{"formula": "(Mg, W) co-doped monoclinic HfO2 (P21/c) with 6.25% Mg and 6.25% W on the cation sites", "case": "stress-free, one quasi-random Hf28Mg2W2O64 cell", "xc": "r2SCAN+rVV10", "mean Bader charge of Mg [e]": 1.77, "mean Bader charge of Hf [e]": 2.72, "mean Bader charge of W [e]": 3.14, "mean Bader charge of O [e]": -1.34}
{"formula": "tetragonal ZrO2:Mg,W (P42/nmc, 6.25% Mg and 6.25% W relative to all cations)", "case": "stress-free, one quasi-random Zr28Mg2W2O64 cell", "xc": "r2SCAN+rVV10", "remark": "the tetragonal cell is distorted, and is tetragonal only on average", "mean Bader charge of Mg [e]": 1.77, "mean Bader charge of Zr [e]": 2.69, "mean Bader charge of W [e]": 3.14, "mean Bader charge of O [e]": -1.33}